At the PBEsol+DMFT level, the (001) surface of Ti2Cr2C3 (C2/m) (9.6 Å film) (remark: doubtful: the result may owe much to the strain of another method's geometry) shows a maximum long-time d-shell magnetic moment in the paramagnetic phase of 1.450 Bohr magnetons and a largest instantaneous d-shell magnetic moment of 2.334 Bohr magnetons.
According to PBEsol+DMFT, zinc on the thallium site (Zn_{Tl}) in F6 Mo1 Na1 Tl2 (Fm-3m) (substituted fraction x = 1/8) has a maximum long-time d-shell magnetic moment in the paramagnetic phase of 2.835 Bohr magnetons and a largest instantaneous d-shell magnetic moment of 2.943 Bohr magnetons.
At the PBEsol+DMFT level, titanium on the mercury site (Ti_{Hg}) in zincblende mercury sulfide (substituted fraction x = 1/27) shows a maximum long-time d-shell magnetic moment in the paramagnetic phase of 1.503 Bohr magnetons and a largest instantaneous d-shell magnetic moment of 1.934 Bohr magnetons.
At the PBEsol+DMFT level, Co1 Ga1 Mn2 (F-43m) shows a maximum long-time d-shell magnetic moment in the paramagnetic phase of 3.252 Bohr magnetons and a largest instantaneous d-shell magnetic moment of 3.483 Bohr magnetons.
At the PBEsol+DMFT level, Co7 Cr1 (P-6m2) shows a maximum long-time d-shell magnetic moment in the paramagnetic phase of 0.607 Bohr magnetons and a largest instantaneous d-shell magnetic moment of 2.104 Bohr magnetons.
At the PBEsol+DMFT level, the (100) surface plane of Al1 Ni4 Zn1 (C2/m) (slab thickness = 7.6 Å) shows a maximum long-time d-shell magnetic moment in the paramagnetic phase of 0.220 Bohr magnetons, a largest instantaneous d-shell magnetic moment of 0.997 Bohr magnetons and a m*/m_band of 1.782.
According to PBEsol+DMFT, manganese on the gold site (Mn_{Au}) (next to 9 Au and 3 Sn) in zeta′-Au₅Sn (substituted fraction x = 1/20) has a maximum long-time d-shell magnetic moment in the paramagnetic phase of 3.893 Bohr magnetons and a largest instantaneous d-shell magnetic moment of 3.970 Bohr magnetons.
At the PBEsol+DMFT level, B2 Fe3 Zr1 (P6/mmm) shows a maximum long-time d-shell magnetic moment in the paramagnetic phase of 0.495 Bohr magnetons, a largest instantaneous d-shell magnetic moment of 1.785 Bohr magnetons and a m*/m_band of 1.625.
At the PBEsol+DMFT level, sodium on the strontium site (Na_{Sr}) (site 2 of 3) in Fe1 Mn2 O9 Sr3 (P3m1) (substituted fraction x = 1/9) shows a maximum long-time d-shell magnetic moment in the paramagnetic phase of 3.307 Bohr magnetons and a largest instantaneous d-shell magnetic moment of 3.513 Bohr magnetons.
At the PBEsol+DMFT level, Co1 Fe5 Pt4 (Pmmm) shows a maximum long-time d-shell magnetic moment in the paramagnetic phase of 2.676 Bohr magnetons and a largest instantaneous d-shell magnetic moment of 2.873 Bohr magnetons.
According to PBEsol+DMFT, dicalcium cuprate (Ca₂CuO₃) (Immm) has a maximum long-time d-shell magnetic moment in the paramagnetic phase of 0.749 Bohr magnetons and a largest instantaneous d-shell magnetic moment of 0.905 Bohr magnetons.
At the PBEsol+DMFT level, a neutral S vacancy (site 6 of 8) in NbWV2S8 (P3m1) (36-atom cell) shows a maximum long-time d-shell magnetic moment in the paramagnetic phase of 0.655 Bohr magnetons and a largest instantaneous d-shell magnetic moment of 1.886 Bohr magnetons.
At the PBEsol+DMFT level, half-Heusler MnIrSn shows a maximum long-time d-shell magnetic moment in the paramagnetic phase of 3.779 Bohr magnetons and a largest instantaneous d-shell magnetic moment of 3.909 Bohr magnetons.
At the PBEsol+DMFT level, phosphorus on the sulfur site (P_{S}) in Nb3 S6 Ti1 (P6₃22) (substituted fraction x = 1/24) shows a maximum long-time d-shell magnetic moment in the paramagnetic phase of 1.030 Bohr magnetons and a largest instantaneous d-shell magnetic moment of 1.676 Bohr magnetons.
At the PBEsol+DMFT level, zinc on the cobalt site (Zn_{Co}) in B2 Co1 N2 Ni1 Y2 (P-4m2) (substituted fraction x = 1/4) shows a maximum long-time d-shell magnetic moment in the paramagnetic phase of 0.168 Bohr magnetons and a largest instantaneous d-shell magnetic moment of 1.442 Bohr magnetons.
According to PBEsol+DMFT, Mo substituting for In (site 1 of 2) in InSb-IV (Cmcm) (1 in 12) has a maximum long-time d-shell magnetic moment in the paramagnetic phase of 2.022 Bohr magnetons and a largest instantaneous d-shell magnetic moment of 2.588 Bohr magnetons.